Simulation summary

compound; theory; remark; k_hop,down per path (T = 25 °C) [s⁻¹]; k_hop,down per path (T = 100 °C) [s⁻¹]; k_hop,down per path (T = 250 °C) [s⁻¹]; k_hop,down per path (T = 400 °C) [s⁻¹]
Pt monomer at a close-packed step on Cu(100); transition-state theory on r2SCAN+rVV10; this method missed its lab check on barriers; 3.3e-15; 8.3e-10; 0.0012; 3.1